Computed values

## β-Ga2O3, Cd replacing Ga, charge +1, spin 1, on the Ga site with 6 O at a mean 2.00 Å, about Cs symmetry
PBEsol on HSE06 geometries results
integrated spin density summed over all Cd sites: 0.21 electrons
integrated spin density summed over all Ga sites: -0.01 electrons
integrated spin density summed over all O sites: 1.80 electrons

## gallium nitride (GaN), Cd–P defect pair (Cd_Ga–P_N), Q = 0, S = 1/2, point group ~Cs
DD-PBE0 on HSE06 geometries results
integrated spin density summed over all Cd sites: 0.09 electrons
integrated spin density summed over all Ga sites: 0.03 electrons
integrated spin density summed over all N sites: 0.40 electrons
integrated spin density summed over all P sites: 0.48 electrons